Calculated properties

1. rhombohedral boron nitride, 2D form, 1 layer: DFT-HSE06 ionization potential 6.64 eV